First-principles data

## Al2Ca3S6 (R3)
PET-OMAD-S (machine-learned potential) results
bulk elastic modulus: 25 GPa

## Zn2Mg6N (P4/mmm)
GGA-PBEsol results
bulk elastic modulus: 58 GPa

## Hf3Te (Pm-3n)
GGA-PBEsol results
bulk elastic modulus: 118 GPa

## AlSbSiSe (P3m1)
MACE-MPA-0+D3(BJ) (machine-learned potential) results
bulk elastic modulus: 24 GPa

## NiHf2S4 (Cm)
MACE-MPA-0+D3(BJ) (machine-learned potential) results
bulk elastic modulus: 94 GPa

## IrPtSi (F-43m)
DFT-LDA results
bulk elastic modulus: 274 GPa

## NiNb2 (I4/mcm)
GGA-PBEsol results
bulk elastic modulus: 208 GPa

## ordered Sr0.5Ca0.5Cl (R-3m)
GGA-PBEsol results
bulk elastic modulus: 26 GPa

## Ca2SrSSe2 (Immm)
HSE results
bulk elastic modulus: 51 GPa

## Sn2TeSe6 (C2/m)
DFT-LDA results
bulk elastic modulus: 34 GPa

## K2SCl4 (I4/mmm)
GGA-PBEsol results
bulk elastic modulus: 13 GPa

## CuCo2Nb (P4/mmm)
GGA-PBEsol results
bulk elastic modulus: 234 GPa

## Zn3Mg2S2Se3 (R3m)
PET-OMat-S (machine-learned potential) results
bulk elastic modulus: 54 GPa

## Fe3Se (Cmcm)
GGA-PBEsol results
bulk elastic modulus: 147 GPa

## Ta2ZrCN2 (I4mm)
PET-MAD-S 1.6 (machine-learned potential) results
bulk elastic modulus: 244 GPa

## AlIrLa (P-62m)
SevenNet-0 (machine-learned potential) results
bulk elastic modulus: 107 GPa